Computed values

transition-state theory on r²SCAN+rVV10 predicts that the reaction Ru(tmm)(CO)3 → RuC7H6O3* (in which its C bonds to the surface's O; Ru(tmm)(CO)3 = tricarbonyl(trimethylenemethane)ruthenium) on bare amorphous HfO2 (1.19 nm² cell, gas at 10 Pa) (remark: this method missed its lab check on sticking probabilities; one patch of a glass that a learned potential made; the adsorbed molecule has a nearly broken bond; the product can fall back, so it assumes a further step that takes 1 s) has a log10 of the net rate per site in s⁻¹, ignoring competing reactions (150 °C) of 1.6, a log10 of the net rate per site in s⁻¹, ignoring competing reactions (250 °C) of -1.5, a log10 of the net rate per site in s⁻¹, ignoring competing reactions (350 °C) of -3.7 and a log10 of the net rate per site in s⁻¹, ignoring competing reactions (450 °C) of -5.3.